DFT results

MACE-MPA-0 (machine-learned potential) gives Ga5P4As [I-4m2] a volume of 21 Å³ per atom.

r2SCAN predicts that Ni6GeTe2 [I4mm] has a lowest optical phonon at the zone centre (negative if imaginary) of 74.84 cm⁻¹.

r²SCAN+D3(BJ) gives an antimony substitutional on sulfur (site 3 of 3) in Ca₆S₅ [C2/m, monoclinic] (1 in 15) (remark: doubtful: the result may have an error that comes from the set-up or the analysis) a calculated widest gap near the Fermi level of 0.296 eV.

MACE-MPA-0 (machine-learned potential) gives Cu substituting for Pd (site 1 of 3) in La2Pd4Ga3Al [C222] (1 in 12) (remark: doubtful) a substitution energy of 1.0 eV.